* Pt(CH3)3Cp adsorbed on Si-terminated PtSi(011) (axes b < a < c) precovered with 5.7 I per nm², surface cell area 1.58 nm²: RPBE//rev-vdW-DF2 (remark: the same calculation in rev-vdW-DF2 missed its lab check on clean surfaces; it binds differently on the clean surface) change in E<sub>ads</sub> with respect to the pristine surface (positive = less strongly bound) 0.14 eV